Computed values

Sc3AlInN5 in P2/m was studied in PET-MAD-S 1.6 (machine-learned potential), where its ΔE_f equals -1.6 eV/atom.